DFT results

Q: What does r²SCAN (VASP) give for the +7.5%-strained Ni(1 ML)/Cu(111) surface with adsorbed oxygen?
A: The E$_{ads}$(O) at 1/4 ML is -3.25 eV, the E$_{ads}$(O) from 1/4 to 1/2 ML is -2.70 eV, the ΔWF at 1/4 ML coverage is 0.54 eV and the ν$_⊥$(O) at 1/4 ML is 394 cm^-1.

Task: estimate the PET-MAD (a learned potential) result for O$_{ads}$ on Cu(111) covered with one monolayer of Zn.
Answer: E$_{ads}$(O) at 1/4 ML -2.52 eV, E$_{ads}$(O) from 1/4 to 1/2 ML -1.93 eV, differential O chemisorption energy (1/2 → 1 ML) 0.635 eV and ν$_⊥$(O) at 1/4 ML 472 cm^-1

Q: What does r²SCAN (our DFT code, free layers: 2, k points: 12, layers: 4) give for oxygen adsorbed on Ti(0001)?
A: The E$_{ads}$(O) at 1/4 ML is -6.39 eV and the ν$_⊥$(O) at 1/4 ML is 473 cm^-1.

Task: estimate the PET-MAD (a learned potential) result for O on Tc–Pt–Tc(0001) under +4% strain.
Answer: E$_{ads}$(O) at 1/4 ML -5.12 eV, E$_{ads}$(O) from 1/4 to 1/2 ML -4.65 eV, differential O chemisorption energy (1/2 → 1 ML) -3.92 eV and ν$_⊥$(O) at 1/4 ML 476 cm^-1

Q: What does PET-MAD (a learned potential) give for oxygen on a monolayer of Ti on Hf(0001) at +1.5% strain?
A: The E$_{ads}$(O) at 1/4 ML is -7.44 eV, the E$_{ads}$(O) from 1/4 to 1/2 ML is -7.21 eV, the differential O chemisorption energy (1/2 → 1 ML) is -6.30 eV and the ν$_⊥$(O) at 1/4 ML is 466 cm^-1.

Task: estimate the PET-MAD (a learned potential) result for an O adlayer on a monolayer Ti film atop Rh on the Ru(0001) substrate.
Answer: E$_{ads}$(O) at 1/4 ML -6.29 eV, E$_{ads}$(O) from 1/4 to 1/2 ML -6.28 eV, differential O chemisorption energy (1/2 → 1 ML) -5.61 eV and ν$_⊥$(O) at 1/4 ML 527 cm^-1

Task: estimate the the mean of r²SCAN and BEEF-vdW result for atomic oxygen on a +1% strained Ag(111) surface.
Answer: E$_{ads}$(O) at 1/4 ML -0.398 eV, E$_{ads}$(O) from 1/4 to 1/2 ML 0.54 eV, differential O chemisorption energy (1/2 → 1 ML) 1.56 eV, ΔWF at 1/4 ML coverage 1.17 eV, ν$_⊥$(O) at 1/4 ML 355 cm^-1 and energy of surface–subsurface layer interchange in the presence of chemisorbed O 0.00 eV per atom

Q: What does the mean of r²SCAN and BEEF-vdW give for the -0.5%-strained Ir(1 ML)/Pt(111) surface with adsorbed oxygen?
A: The E$_{ads}$(O) at 1/4 ML is -2.15 eV, the ν$_⊥$(O) at 1/4 ML is 454 cm^-1 and the energy of surface–subsurface layer interchange in the presence of chemisorbed O is 0.20 eV per atom.

Q: What does the mean of r²SCAN and BEEF-vdW give for atomic oxygen on a -2% strained Re(0001) surface?
A: The E$_{ads}$(O) at 1/4 ML is -3.41 eV, the E$_{ads}$(O) from 1/4 to 1/2 ML is -3.29 eV, the ΔWF at 1/4 ML coverage is 0.10 eV, the ν$_⊥$(O) at 1/4 ML is 559 cm^-1 and the energy of surface–subsurface layer interchange in the presence of chemisorbed O is 0.00 eV per atom.

Q: What does r²SCAN (our DFT code, free layers: 2, k points: 12, layers: 4, spin orbit: False) give for atomic oxygen on a -4.9% strained W(110) surface?
A: The E$_{ads}$(O) at 1/4 ML is -4.17 eV and the E$_{ads}$(O) from 1/4 to 1/2 ML is -4.08 eV.

Q: What does PET-MAD (a learned potential) give for oxygen on a monolayer of Rh on Re on Pt(111)?
A: The E$_{ads}$(O) at 1/4 ML is -2.68 eV, the E$_{ads}$(O) from 1/4 to 1/2 ML is -2.14 eV, the differential O chemisorption energy (1/2 → 1 ML) is -1.19 eV and the ν$_⊥$(O) at 1/4 ML is 427 cm^-1.

Q: What does PET-MAD (a learned potential) give for an oxygen adlayer on a Pt(ML)/Pt/V(110) stack subjected to +2% strain?
A: The E$_{ads}$(O) at 1/4 ML is -1.74 eV, the E$_{ads}$(O) from 1/4 to 1/2 ML is -1.20 eV, the differential O chemisorption energy (1/2 → 1 ML) is 0.277 eV and the ν$_⊥$(O) at 1/4 ML is 418 cm^-1.

Task: estimate the HSE06 (VASP, free layers: 2, layers: 5) result for oxygen on a monolayer of Al on Pt on Ru(0001) at -0.5% strain.
Answer: E$_{ads}$(O) at 1/4 ML -4.57 eV, E$_{ads}$(O) from 1/4 to 1/2 ML -4.71 eV, differential O chemisorption energy (1/2 → 1 ML) -5.06 eV and ΔWF at 1/4 ML coverage 0.26 eV

Q: What does the mean of r²SCAN and BEEF-vdW give for atomic oxygen on a -2% strained Al(111) surface?
A: The E$_{ads}$(O) at 1/4 ML is -4.39 eV, the E$_{ads}$(O) from 1/4 to 1/2 ML is -4.59 eV, the ΔWF at 1/4 ML coverage is -0.098 eV, the ν$_⊥$(O) at 1/4 ML is 403 cm^-1 and the energy of surface–subsurface layer interchange in the presence of chemisorbed O is 0.00 eV per atom.

Task: estimate the PET-MAD (a learned potential) result for an oxygen adlayer on a Pb(ML)/Pb/Th(111) stack subjected to +5.5% strain.
Answer: E$_{ads}$(O) at 1/4 ML -2.96 eV, E$_{ads}$(O) from 1/4 to 1/2 ML -2.82 eV, differential O chemisorption energy (1/2 → 1 ML) -2.41 eV and ν$_⊥$(O) at 1/4 ML 240 cm^-1

Task: estimate the r²SCAN (our DFT code) result for O on a monolayer Al skin over a V interlayer on Al(111).
Answer: E$_{ads}$(O) at 1/4 ML -4.27 eV, ΔWF at 1/4 ML coverage -0.19 eV and ν$_⊥$(O) at 1/4 ML 342 cm^-1

Q: What does PET-MAD (a learned potential) give for oxygen on +8%-strained Re_ML/Ir/Pd(111)?
A: The E$_{ads}$(O) at 1/4 ML is -5.38 eV, the E$_{ads}$(O) from 1/4 to 1/2 ML is -4.99 eV, the differential O chemisorption energy (1/2 → 1 ML) is -2.83 eV and the ν$_⊥$(O) at 1/4 ML is 416 cm^-1.

Q: What does BEEF-vdW (Quantum ESPRESSO, free layers: 2, k points: 12, layers: 4) give for atomic oxygen on a -1% strained Pt(111) surface?
A: The E$_{ads}$(O) at 1/4 ML is -0.891 eV, the E$_{ads}$(O) from 1/4 to 1/2 ML is -0.336 eV, the ΔWF at 1/4 ML coverage is 0.16 eV and the ν$_⊥$(O) at 1/4 ML is 448 cm^-1.

Task: estimate the HSE06 (our DFT code) result for the +3%-strained Mo(1 ML)/Pt(111) surface with adsorbed oxygen.
Answer: E$_{ads}$(O) at 1/4 ML -4.52 eV, E$_{ads}$(O) from 1/4 to 1/2 ML -4.53 eV and ΔWF at 1/4 ML coverage -0.29 eV

Q: What does PET-MAD (a learned potential) give for oxygen on a monolayer of Al on Re(0001) at -1% strain?
A: The E$_{ads}$(O) at 1/4 ML is -5.46 eV, the E$_{ads}$(O) from 1/4 to 1/2 ML is -5.12 eV, the differential O chemisorption energy (1/2 → 1 ML) is -6.08 eV and the ν$_⊥$(O) at 1/4 ML is 401 cm^-1.

Task: estimate the PET-MAD (a learned potential) result for oxygen on a monolayer of Zn on Ru(0001) at -4.5% strain.
Answer: E$_{ads}$(O) at 1/4 ML -2.66 eV, E$_{ads}$(O) from 1/4 to 1/2 ML -2.07 eV, differential O chemisorption energy (1/2 → 1 ML) 0.278 eV and ν$_⊥$(O) at 1/4 ML 447 cm^-1

Task: estimate the the mean of r²SCAN and BEEF-vdW result for oxygen on Co(0001) at -3% strain.
Answer: E$_{ads}$(O) at 1/4 ML -2.43 eV, E$_{ads}$(O) from 1/4 to 1/2 ML -1.42 eV, differential O chemisorption energy (1/2 → 1 ML) -0.44 eV, ν$_⊥$(O) at 1/4 ML 523 cm^-1 and energy of surface–subsurface layer interchange in the presence of chemisorbed O 0.00 eV per atom

Task: estimate the PET-MAD (a learned potential) result for the +0.7%-strained Ag(1 ML)/Rh(111) surface with adsorbed oxygen.
Answer: E$_{ads}$(O) at 1/4 ML -1.05 eV, E$_{ads}$(O) from 1/4 to 1/2 ML 0.328 eV, differential O chemisorption energy (1/2 → 1 ML) 1.49 eV and ν$_⊥$(O) at 1/4 ML 435 cm^-1

Q: What does PET-MAD (a learned potential) give for oxygen on Ir(111) at -3.5% strain?
A: The E$_{ads}$(O) at 1/4 ML is -2.64 eV, the E$_{ads}$(O) from 1/4 to 1/2 ML is -2.18 eV, the differential O chemisorption energy (1/2 → 1 ML) is -0.621 eV and the ν$_⊥$(O) at 1/4 ML is 546 cm^-1.